Calculated properties

1. amorphous Ta2O5 with 4.7 OH per nm², bis(ethylcyclopentadienyl)ruthenium adsorbed on a full inhibitor layer of acetylacetone (enol) (bound by Hacac + OH* → C5H7O2* + H2O; 3.1 per nm²), less one molecule per cell,, 1.27 nm² cell: transition-state theory on r2SCAN+rVV10 (remark: not checked against measurements; one patch of a glass that a learned potential made; the slab has a lower form; with estimated vibrations) k<sub>B</sub> T² d ln k<sub>des</sub>/dT for molecular desorption at 250 °C 1.01 eV, log10 of the prefactor of molecular desorption in s⁻¹ at 250 °C 18.2, log10 k<sub>des</sub> (k<sub>des</sub> in s⁻¹) for desorption of the intact molecule at 150 °C 6.2, log10 k<sub>des</sub> (k<sub>des</sub> in s⁻¹) for desorption of the intact molecule at 250 °C 8.6, log10 k<sub>des</sub> (k<sub>des</sub> in s⁻¹) for desorption of the intact molecule at 350 °C 10.1
2. non-crystalline AlF<sub>3</sub>, reaction Al* + 3 F* + 2 CH4(g) → Al vacancy + AlF(CH3)2(g) + 2 HF(g) at a top Al atom (originally bonded to 5 F), 1.39 nm^2 surface supercell: ωB97M-V//r2SCAN+rVV10 (remark: r2SCAN+rVV10 missed its lab check on which materials etch; one site of one small amorphous model) overall energy of reaction per atom etched 7.87 eV
3. Rh(111) with 9.1×10¹⁴ cm⁻² F adsorbed on the terrace, etch step *RhF2 + *F → RhF3(g) (the Rh is an adatom, and takes F from the terrace), 0.99 nm^2 surface supercell: r2SCAN+rVV10 (remark: not checked against measurements; a higher saddle may lie on the way; its electronic state is in doubt; r2SCAN+rVV10's magnetism here may be an artefact; the open-shell product is less sure) overall barrier including desorption (largest rise from any state to a later one) 2.57 eV
4. gas-phase DEA channel Cu(allyl) + e⁻ → allyl⁻ + Cu: r2SCAN-D4//ωB97X-D3(BJ) (remark: not checked against measurements) thermodynamic threshold energy at 0 K 1.45 eV
5. GeCl<sub>4</sub> adsorption complex on fully NH-terminated TiN(111), the NH sitting in the following N layer positions, molecular adsorbate, areal density 1.08 nm⁻²: r2SCAN+rVV10 (remark: not checked against measurements; an idealized termination; at best metastable, as a reacted form is lower in r2SCAN+rVV10) adsorption energy E<sub>ads</sub> (negative = exothermic) -0.65 eV
6. unsupported (001) nanosheet comprising 12 cationic layers of m-Hf<sub>0.5</sub>Zr<sub>0.5</sub>O<sub>2</sub> (P21/c), interleaved Hf and Zr atomic planes, adsorbate-free: PBEsol on r2SCAN+rVV10 geometries (remark: not checked against measurements) surface energy γ (mean of both faces) 1.62 J/m², energy measured from that of the bulk P21/c monoclinic structure 224.7 meV per cation, E<sub>rel</sub> of the parent crystal (reference: bulk monoclinic P21/c) 0.1 meV per cation, absolute vacuum-level difference between the two surfaces 0.27 eV
7. Sb(NMe2)3 adsorbed on bare Cu(111), molecular adsorbate, areal density 1.14 nm⁻²: r2SCAN+rVV10 net charge of the adsorbed species by Bader partitioning -0.38 e, change in surface work function due to the adsorbate -1.09 eV
8. dissociation of gaseous CBrI⁺ into CBr and I⁺: ωB97M-V//ωB97X-D3(BJ) (remark: not checked against measurements) dissociation energy at 0 K 3.78 eV
9. gas-phase OH⁺ formation via e⁻ + As(OH)<sub>3</sub> → As(OH)<sub>2</sub> + OH⁺ + 2e⁻: CCSD(T)//ωB97X-D3(BJ) (remark: not checked against measurements) thermodynamic threshold energy at 0 K 16.89 eV
10. pristine Co(0001), surface Co atom (bonded to 9 Co, and to Cl of the adsorbate; 0.1 Å above the adsorbate-free surface's top heavy atom; one of 6 alike) beside reacted Cl2 (split into 2 × Cl (on Co)), surface concentration Γ = 1.19 nm⁻²: r2SCAN ΔSCF on r2SCAN+rVV10 geometries (remark: other products may be lower; about the mean of a spin-split line) Co 2p3/2 binding energy shift relative to the substrate peak -0.18 eV, initial-state component of the Co 2p3/2 binding energy shift with respect to the substrate line -0.20 eV, relaxation contribution to the Co 2p3/2 chemical shift with respect to the substrate peak 0.02 eV
11. otherwise H-terminated Si(110), band of the Si-Si stretch of SiH3 bonded to Si (mixed with the motion of the slab's own bonds; one mode per cell) at the reacting site after the step SiH4(g) → SiH3* + H* (at two bonded surface atoms (bare Si and bare Si)), supercell cross-section 1.3 nm²: r2SCAN+rVV10 (remark: the product may have lower forms) d<sub>avg</sub> of the bonds involved in the stretching mode 2.354 angstrom, Cartesian spring constant between the bonded atoms along the internuclear axis 8.4 eV/Å²
12. bare a-InGaZnO<sub>4</sub>, etch step (*Cl)(*O)2ZnCl → the surface without it + ZnCl2(g) (ZnCl2 leaving; once the site has reacted with 2 HCl), 1.16 nm^2 surface supercell: r2SCAN+rVV10 (remark: not checked against measurements; one patch of a glass that a learned potential made; other bonds change too) ΔE<sub>r</sub> for forming the separated products 1.95 eV
13. amorphous gallium-zinc oxide (2:1 Ga:Zn), O atom (bonded to 2 Ga and 1 Zn at 1.86 to 2.06 Å), quenched structure 1, no defects: HSE06 on r2SCAN geometries (remark: such values missed their lab check; a learned potential made the glass) ¹⁷O quadrupole coupling C_Q (eQV_zz/h) 5.33 MHz
14. third transition state in the aqueous cleavage of the Si-H bond of Si(GeH3)2(OH)-H (a cluster model of SiGe) by F⁻, 3 further explicit waters, etchant at 1 mol/L, associative path; at this point: 2 H transfers: ωB97M-V/SMD//B3LYP-D4 IAO-derived charge of the silicon center 1.17 e, leaving H atom charge (IAO) -0.53 e
15. gaseous cyclo[C(CH2CH3)CH2CH2CHCHCH], 10 Pa in 100 Pa of N2: unimolecular rate theory on ωB97M-V//PBE0-D3(BJ) (remark: this method missed its lab check on main-group rates; faster routes may be missing) log10 of an upper bound on the summed rates of all one-step unimolecular decomposition channels in s⁻¹ at 100 °C -21.5, log10 of an upper bound on the summed rates of all one-step unimolecular decomposition channels in s⁻¹ at 200 °C -13.0, log10 of an upper bound on the summed rates of all one-step unimolecular decomposition channels in s⁻¹ at 300 °C -7.4, log10 of an upper bound on the summed rates of all one-step unimolecular decomposition channels in s⁻¹ at 400 °C -3.4, lower bound on the temperature at which the total one-step unimolecular decomposition rate reaches 0.01 s⁻¹ 445 °C
16. gaseous ReH2, name: rhenium dihydride: binary-encounter-Bethe (BEB) theory on Hartree-Fock orbitals with an ωB97M-V threshold (remark: not checked against measurements; Hartree-Fock's electronic state may differ from DFT's; a ground state's spin is unsure) electron-impact total ionization cross section (TICS) at 10 eV 0.116 Å², electron-impact total ionization cross section (TICS) at 12 eV 0.521 Å², electron-impact total ionization cross section (TICS) at 15 eV 1.59 Å², electron-impact total ionization cross section (TICS) at 20 eV 3.30 Å², electron-impact total ionization cross section (TICS) at 30 eV 5.21 Å², electron-impact total ionization cross section (TICS) at 50 eV 6.34 Å²
17. substitutional Ag at the Si site 0.3 Å below the Ni/Si-terminated NiSi(111) surface, shortest axis b, longest axis c: r2SCAN+rVV10 on rescaled rev-vdW-DF2 geometries (remark: the same calculation in rev-vdW-DF2 missed its lab check on pure metals) energy to replace one silicon atom with silver using the elemental solids as reservoirs 1.09 eV, E<sub>segr</sub> from a like site at 4.9 Å depth to this site (negative if exothermic) -0.93 eV
18. reaction MoH* + H* → Mo* + H2* on Si-terminated hexagonal MoSi2(10-11): harmonic transition-state theory on optB88-vdW//rev-vdW-DF2 (remark: the same calculation in rev-vdW-DF2 missed its lab check on barriers; probably too high; only an estimate, as no saddle converged) log10 of the forward rate constant in s⁻¹ at 200 °C, per site at unit coverages 7.7, log10 of the forward rate constant in s⁻¹ at 300 °C, per site at unit coverages 9.3, log10 of the forward rate constant in s⁻¹ at 400 °C, per site at unit coverages 10.3, log10(k<sub>rev</sub>/s⁻¹) at 300 °C, per site at unit coverages 10.4
19. amorphous InGaZnO_x (In/Ga/Zn molar ratio 4/2/3), Zn atom (bonded to 5 O at 1.99 to 2.37 Å), quenched structure 2, no defects: LAK on r2SCAN geometries (remark: such values missed their lab check; a learned potential made the glass) electric quadrupole interaction constant C_Q(⁶⁷Zn) -13.4 MHz
20. gaseous Pt(acac)2⁺, doublet, cation of: bis(acetylacetonato)platinum: ωB97X-D3(BJ) zero point energy (ZPE) 6.204 eV
21. gaseous Co(OMe), name: methoxocobalt: ωB97X-D3(BJ) (remark: a ground state's spin is unsure) d(Co–O) 1.772 angstrom
22. step Al(N(CH<sub>3</sub>)<sub>2</sub>)(C<sub>2</sub>H<sub>5</sub>)<sub>2</sub>* → Al(C<sub>2</sub>H<sub>5</sub>)<sub>2</sub>* + N(CH<sub>3</sub>)<sub>2</sub>* on the Al/Sc-terminated Al<sub>3</sub>Sc(111) surface: rev-vdW-DF2 (remark: this method puts whole depositions too far uphill) ΔE of reaction with adsorbates at infinite separation 0.21 eV
23. reaction Ni(CH2CHCH2)Cp(g) + 6 SiH2I2(g) → NiSi2(s) + CpH(g) + 4 SiHI3(g) + CH3CHCH2(g) + 3 H2(g): rev-vdW-DF2 (remark: this method missed its lab check, putting depositions too far uphill) E<sub>elec</sub>(products) − E<sub>elec</sub>(reactants) -2.47 eV, reaction free energy at 200 °C with each gas at 1 bar -3.31 eV, reaction free energy at 300 °C with each gas at 1 bar -3.49 eV, reaction free energy at 400 °C with each gas at 1 bar -3.68 eV
24. outward migration of nitrogen at Ru(10-10), from the preferred subsurface site in the top 2.15 Å to the preferred adsorption site, at 1.4 N atoms per nm²: r2SCAN+rVV10 on rescaled rev-vdW-DF2 geometries zero-point-exclusive overall barrier height 0.01 eV
25. gas-phase dissociation AsH2(OSiMe3)⁺ → AsH(OSiMe3) + H⁺: ωB97M-V//ωB97X-D3(BJ) (remark: not checked against measurements) dissociation energy at 0 K 7.55 eV
26. the gas-phase dissociative ionization e⁻ + AsHPh → AsPh + H⁺ + 2 e⁻: r2SCAN-D4//ωB97X-D3(BJ) (remark: not checked against measurements) thermodynamic threshold energy at 0 K 16.50 eV
27. dissociation of adsorbed SiF into adsorbed F and Si on Ir(111): RPBE//rev-vdW-DF2 activation energy from the adsorbed reactant 2.19 eV
28. AlN (space group P6<sub>3</sub>mc), threading screw dislocation (TSD), screw dislocation, b = [0001], line parallel to b, lowest-energy core configuration found, dipole cell with cores 19 Å apart: dielectric-dependent r2SCAN hybrid on r2SCAN geometries (remark: not checked against measurements) E/L (core + elastic) 4.556 eV/Å
29. amorphous HfO<sub>2</sub> (6.7 OH/nm²), etch step *Hf + *OH + HCl(g) + H2O(g) → *Hf-Cl + H2O(g) + H2O(g) (HCl turning OH into H2O, with H2O as the proton's relay), 1.19 nm^2 surface supercell: r2SCAN+rVV10 (remark: not checked against measurements; no saddle was found; one patch of a glass that a learned potential made; the barrier from the intact adsorbed state is unknown) activation energy referenced to the starting configuration of the path 0.00 eV, overall barrier including desorption (largest rise from any state to a later one) 1.32 eV
30. amorphous InGaZnO_x (In/Ga/Zn molar ratio 1/1/2), Ga atom (with a share of the trapped electrons; neighbours O at 1.84, 1.89 and 1.98 Å; nearest metal Zn at 2.45 Å; 2.1 Å from the defect) at an O vacancy (charge 0; the missing O was bonded to 1 In, 1 Ga and 2 Zn; nearest metals Zn at 1.8 Å, Ga at 2.1 Å, In at 2.5 Å, Zn at 2.6 Å and Zn at 2.9 Å): r2SCAN ΔSCF (remark: not checked against measurements; a learned potential made the glass) ΔE<sub>B</sub>(Ga 2p) with respect to the pristine-film Ga average -0.78 eV
31. (10-11) Pd<sub>2</sub>Si surface (space group P-62m), outer planes as cut: Pd/Pd/Pd/Pd at depths of 0.0/0.3/0.6/1.1 Å: rev-vdW-DF2 (remark: not checked against measurements) surface energy γ (at mid-range chemical potentials) 1.91 J/m², surface energy γ (Si-poor limit) 1.74 J/m², surface energy γ (Si-rich limit) 2.09 J/m²
32. gaseous B(OMe), name: methoxoboron: binary-encounter-Bethe (BEB) theory on Hartree-Fock orbitals with an ωB97M-V threshold (remark: not checked against measurements) peak total electron-impact ionisation cross-section 5.93 Å², electron kinetic energy at the ionisation cross-section peak (E<sub>peak</sub>) 78 eV